Simulation summary

Formula & Case & Functional & Result \\
\hline
gaseous GeMe2F & name: fluorodimethylgermanium & ωB97X-D3(BJ) & Ge–C distance (center to ligand) 1.958 Å; Ge–F distance 1.765 Å; C–Ge–C angle 113 °; C–Ge–F angle 104 ° \\
gaseous GeMeF & name: fluoro(methyl)germanium & ωB97X-D3(BJ) & Ge–C distance 1.976 Å; Ge–F distance 1.769 Å; C–Ge–F angle 95 ° \\
gaseous GeMeI3 & name: triiodo(methyl)germane & ωB97X-D3(BJ) & Ge–C distance 1.934 Å; Ge–I distance (center to ligand) 2.477 Å; C–Ge–I angle 110 °; I–Ge–I angle 109 ° \\
gaseous GeMe3 & - & PBE0-D3(BJ) & r(Ge-C) between the central atom and the ligand 1.962 Å; intrinsic atomic orbital (IAO) charge of the central Ge atom 0.71 e; net Bader charge on the Ge center 1.12 e \\
gaseous GeMe(NMe2)3 & - & PBE0-D3(BJ) & r(Ge-C) between the central atom and the ligand 1.941 Å; r(Ge-N) between the central atom and the ligand 1.837 Å; intrinsic atomic orbital (IAO) charge of the central Ge atom 1.24 e; net Bader charge on the Ge center 2.05 e \\
gaseous Ge(dmp)2 & dmp: 3-dimethylaminopropyl & PBE0-D3(BJ) & r(Ge-C) between the central atom and the ligand 2.045 Å; r_min(Ge–N), centre to ligand 2.430 Å; longest Ge-N bond length, centre to ligand 2.488 Å; intrinsic atomic orbital (IAO) charge of the central Ge atom 0.25 e; net Bader charge on the Ge center 0.81 e \\
gaseous GeMe2Cl2⁻ & doublet, anion of: dichlorodimethylgermane & ωB97X-D3(BJ) & Ge–C distance (center to ligand) 1.974 Å; Ge–Cl distance (center to ligand) 2.433 Å; C–Ge–C angle 107 °; C–Ge–Cl angle 96 °; Cl–Ge–Cl angle 160 ° \\
gaseous GeEtCl3 & - & PBE0-D3(BJ) & r(Ge-C) between the central atom and the ligand 1.931 Å; r(Ge-Cl) between the central atom and the ligand 2.137 Å; intrinsic atomic orbital (IAO) charge of the central Ge atom 1.03 e; net Bader charge on the Ge center 1.84 e \\
gaseous GeMe3F & name: fluorotrimethylgermane & ωB97X-D3(BJ) & Ge–C distance (center to ligand) 1.939 Å; Ge–F distance 1.763 Å; C–Ge–C angle 113 °; C–Ge–F angle 105 ° \\